Simulation summary

HSE06 ΔSCF on r²SCAN+rVV10 geometries predicts that a surface Zr atom (bonded to 6 O, and to 2 Br of the adsorbate; 1.3 Å below the adsorbate-free surface's top heavy atom) beside reacted Br2 (split into Br (on Zr) and Br (on O and Zr)) on bare monoclinic ZrO2(-111) (coverage 0.75 per nm²) (remark: its lab check passed, but had no case like this; other products may be lower; less sure for a transition metal in a compound) has a Zr 3d5/2 core-level shift with respect to the substrate line of 0.03 eV. RPBE on r²SCAN+rVV10 geometries gives one Re atom on free-standing monolayer 1H-MoSe2 with a vacancy of one Mo and all its six Se neighbours (remark: the same calculation in r2SCAN+rVV10 missed its lab check; includes a lasting relaxation of the sheet; the empty opening is metastable) a transition-state energy for penetration relative to the free atom of -6.37 eV and a transition-state energy of through-layer migration, adatom on the pristine layer as reference of -5.80 eV. r²SCAN gives an interfacial N dangling bond backed by two Ga and one Al, with F added, in SiO2 on the polar faces of Al0.25Ga0.75N (1.1 Å inside Al0.25Ga0.75N from interface 2, SiO2/Al0.25Ga0.75N on the (000-1) N face) (remark: one site in one model; a lower structure may be missing; the passivant doesn't stay bonded at the defect; the defect moves or rebonds away from this site; the same calculation in HSE06 missed its lab check) a 0/-1 trap level above the Al0.25Ga0.75N valence band edge of 1.35 eV and a -1/-2 trap level above the Al0.25Ga0.75N valence band edge of 1.85 eV. DD-PBE0 on HSE06 geometries gives a tantalum interstitial in cubic gallium(III) arsenide (charge +2, spin 3/2, about Td symmetry, nucleus: Ga with 4 As at 2.37 to 2.54 Å and 1 Ta at 2.68 Å, 2.68 Å from the atom with the most spin, mean of 4 alike) a Voronoi spin population of the atom of 0.061 electrons. RPBE//rev-vdW-DF2 predicts that Al(CH3CH(CH2)CH3)2(Me-amd) adsorbed on Al/Cu-terminated θ-CuAl2(101) (Me-amd: N,N'-dimethylacetamidinate) (remark: the same calculation in rev-vdW-DF2 missed its lab check) has an Ead (negative = bound) of 0.32 eV and a formation energy referenced to solid Al and gas-phase CH4, NH3 and H2 of 11.15 eV. RPBE on rescaled r²SCAN geometries predicts that the H_i-N_i defect pair in Nb (niobium metal) (No. 229) (108-site supercell, pair separation 3.74 Å, 1 common host neighbor, H coordinated by 4 Nb and N by 6 Nb) (remark: not checked against measurements; the interaction reaches far, so further shells and periodic images may matter) has a binding energy Eb (positive values indicate an attractive interaction) of 0.038 eV. rev-vdW-DF2 predicts that an ordered monolayer of the alcohol C12H26O (R-OH → RO* + ½ H2, R = dodecyl) on bare Al(111) (4.84 molecules per nm², 1 per cell) (remark: not checked against measurements; a thicker slab binds a little more weakly) has an average reaction energy per adsorbate (uncoated surface and gas as reference, negative = favourable) of -1.97 eV and an area-normalized reaction energy with respect to the uncoated substrate and the vapor (negative values favorable) of -9.5 eV/nm². DD-RSH-CAM predicts that arsenic-site rhenium in monoclinic arsenic(III) selenide (No. 14) (4e Wyckoff site, 3 Se neighbours, mean distance 2.43 Å) (remark: a lower state may be missing; a charge may not be stable) has a highest stable charge q of 2 e. r²SCAN predicts that an O atom (neighbours Ga at 1.81 Å (which has 4 O), Ga at 1.88 Å (5 O), In at 2.10 Å (6 O); 3.44 Å from the defect) at an O vacancy (charge 0; the missing O was bonded to 3 In and 1 Ga; nearest metals In at 1.9 Å, In at 2.1 Å, In at 2.4 Å, Ga at 2.4 Å and Ga at 3.7 Å) in amorphous 3:2:1 indium-gallium-zinc oxide (remark: such values missed their lab check; a learned potential made the glass; it may ionize in a larger cell; the sign means little, as η is near 1) has a ¹⁷O quadrupolar coupling constant C_Q of 3.85 MHz and an EFG asymmetry parameter η of 0.89. ωB97X-D3(BJ) predicts that the gas-phase oxidative addition NbCp(CO)3 + CH3CH2I → Nb(C2H5)CpI(CO)3 has a reaction entropy change ΔS at 298 K and a pressure of 1 bar of -185.1 J/(mol K) and a zero-point vibrational energy contribution to the heat of reaction of 5.5 kJ mol⁻¹. HSE predicts that a C dangling bond on a top-layer C_Si antisite back-bonded to three C atoms near the polar-face SiO2/4H-SiC interface (model 4) (0.9 Å into the 4H-SiC from interface 1, the Si face, (0001), of 4H-SiC against SiO2, total charge 0, reaction: C-Cl + H2O → C-OH + HCl) (remark: one path at one site in one model; the bonds that change differ from those named; not checked against measurements) has a forward activation energy of 2.52 eV, an activation energy of the reverse reaction of 2.19 eV and an energy of the final state relative to the initial state of 0.32 eV. r²SCAN gives diffusion of the pair of substitutional Cl and a vacancy on Al sites along the Σ5 (310)[001] symmetric tilt grain boundary in L12 Al3Sc (remark: not checked against measurements) a defect segregation energy, E_seg, from the Al3Sc bulk to the boundary (negative for attraction) of -2.47 eV. DD-RSH-CAM gives aluminum-site iron in ordered AlSb0.5As0.5 (No. 115) (atomically ordered alloy) (remark: this charge state isn't settled) a nearest-neighbour Fe–As distance, charge state +1 of 2.51 Å, an off-center displacement of Fe (charge state +1) of 0.17 Å, a nearest-neighbour Fe–As distance, charge state 0 of 2.52 Å, an off-center displacement of Fe (charge state 0) of 0.10 Å, a nearest-neighbour Fe–As distance, charge state -1 of 2.54 Å and an off-center displacement of Fe (charge state -1) of 0.12 Å. HSE gives a V_N–H pair near the Si3N4/GaN heterointerface on the polar faces (6.0 Å inside GaN from interface 2, Si3N4/GaN on the (000-1) N face) (remark: one site in one model; one charge is only metastable; this method missed its lab check) a 0/-1 trap level above the GaN valence band edge of 3.70 eV. HSE06-D3(BJ)//r²SCAN+rVV10 gives the reaction O-AlMeCl* + H2O2 → O-AlCl(OMe)* + H2O (oxidant's insertion; following O-H* + AlMe2Cl → O-AlMeCl* + CH4; the grafted Al is bonded to one O and two OH of the surface) on hydroxylated α-Al2O3 (0001) with a bridging OH density of 15.3 nm⁻² (1.37 nm² surface cell) (remark: not checked against measurements) a largest energy rise from any state to any later state along the reaction coordinate, including product desorption of 0.94 eV. GGA-PBEsol gives the band of the O-H stretch of OH bonded to Si (2 modes per cell) at the reacting site before the step O-H* + SiMe3(NEt2) → O-SiMe2(NEt2)* + CH4 on amorphous SiO2 with 4.1 OH/nm² (1.5 nm² supercell) (remark: one small patch, and a learned potential made the glass) a mean bond length ⟨r⟩ of the stretching bonds of 0.970 Å. r²SCAN+rVV10 predicts that the band of the rock of CH3 bonded to N (the highest in wavenumber of 3 such; one mode per cell) at the reacting site before the step NMe2* + H* → HNMe2 (earlier: HNMe2 dissociates at a bond to H) on pristine Ir(111) slab (1.0 nm² supercell) has a share of the assigned vibration in the band of 71 %. r²SCAN gives an O atom (bonded to 2 Ga and 1 Zn; 2.67 Å from the defect) at an O vacancy (charge +2; the missing O was bonded to 1 Ga and 2 Zn; nearest metals Ga at 2.3 Å, Zn at 2.4 Å, Zn at 2.9 Å, Ga at 2.9 Å and Ga at 3.1 Å) in amorphous Ga-Zn oxide (Ga:Zn = 1:1) (remark: not checked against measurements; a learned potential made the glass; without the cell's charged background, about 0.2 eV higher per unit of positive charge; with the core hole its sign may differ) an O 1s binding energy shift in the initial-state approximation, relative to the O mean in the pristine film of 0.51 eV and an O 1s binding energy shift in the initial-state approximation, relative to the same atom without the defect of 0.59 eV. DD-PBE0 on HSE06 geometries predicts that a pair made of hafnium-site tungsten and the oxygen vacancy in baddeleyite-type hafnium dioxide (charge -1, spin 3/2, on the O site with 3 Hf at a mean 2.08 Å, about C1 symmetry, nucleus: O with 3 Hf at 2.08 to 2.14 Å, 2.82 Å from the atom with the most spin) has an isotropic ¹⁷O hyperfine constant A_iso of -5.70 MHz, an A_dip(¹⁷O) (A∥ = A_iso + 2A_dip) of -1.01 MHz, a quadrupolar coupling constant χ of oxygen-17 of 1.66 MHz and a Voronoi spin population of the atom of 0.029 electrons. GGA-PBEsol predicts that lanthanum-doped zinc blende ZnO, 8.33% of cation sites, with vacancy compensation on 4.17% of cation sites (fully relaxed, single Zn42La4O48 SQS) (remark: not checked against measurements) has an a of 4.595 Å. PW6B95-D3(BJ)//ωB97X-D3(BJ) gives the InF3·CH3CH(CH3)OH adduct preceding gas-phase protolysis to In(CH3CH(CH3)O)F2 and HF (multiplicity: singlet) (remark: not checked against measurements) an enthalpy minus the summed enthalpies of the isolated reactants, all at 298 K of -118.0 kJ mol⁻¹. ωB97X-D3(BJ) predicts that the bimolecular gas-phase exchange Sn(C2H5)Cl3 + Zn(C2H5)2 → Sn(C2H5)2Cl2 + Zn(C2H5)Cl has an entropy of activation at 298 K and 1 bar (singlet pathway, from separated reactants) of -204.2 J/(mol K) and a ZPE(TS) − ΣZPE(isolated reactants) for the singlet path of 3.4 kJ mol⁻¹. HISS predicts that a Si dangling bond (backed by three Si) with added CH3 near the interface of SiO2 on Si0.75Ge0.25(001) strained to Si (0.8 Å from interface 2 on the Si0.75Ge0.25 side) (remark: one site in one model; the site was built around H, so may be tight; a lower structure may be missing; its depth differs with its charge; not checked against measurements) has a passivation reaction energy (negative if exothermic) exchanging atoms with graphite and H2 molecules (Fermi level at mid-gap of Si0.75Ge0.25) of -1.41 eV and a CH4-based passivation reaction energy with 1/2 H2 by-product (negative if exothermic), Fermi energy at mid-gap of Si0.75Ge0.25 of 0.04 eV. rev-vdW-DF2 predicts that the reaction CH3CH2I* → C2H5* + I* on Rh(111) precovered with 1.3 hfac per nm² (1.57 nm² cell, hfac: hexafluoroacetylacetonate) (remark: this method missed its lab check on clean surfaces' barriers; any barrier to entering the layer is left out; further bonds break past the saddle) has a transition-state energy referenced to the vapor-phase reactant of -1.31 eV.